Computed values

PdNi2In (space group P4/mmm) by BLYP → net magnetization 0.16 μ_B/atom
CdSiP2 (space group I-42d), +0.5% uniaxial strain along [100] by PBEsol → mean atomic volume 20.9 Å3/atom
Al₂La₂SSe₃ (space group Pm, #6) by r2SCAN → electron effective mass m* 0.42 mₑ
Te₂Ti₃ (space group I4/mmm, #139) by HSE06+D3(BJ) → mean atomic volume 19.5 Å3/atom
CsInW2O8 (space group P-3m1) by r2SCAN (remark: without LO-TO splitting) → highest-frequency Γ mode without LO–TO splitting 1018 cm-1
Ba₃FInO₄ (space group I4/mcm, #140) by PBEsol → Hill-averaged shear modulus G_H 33.63 GPa, E_VRH 87.82 GPa, elastic stiffness coefficient c11 110.2 GPa, elastic stiffness coefficient c12 55.35 GPa, elastic stiffness coefficient c13 51.95 GPa
orthorhombic perovskite KNbO₃, +1.6% biaxial strain in (010), no Poisson relaxation by HSE06 → computed E_g 3.49 eV
Cs₃FI₂ (space group P-3m1, #164) by PBEsol → mean atomic volume 43.5 Å3/atom